| crystal | symmetry | method | remark | me* [m_e] |
|---|---|---|---|---|
| CuNCO | Cm | TASK | doubtful | 1.81 |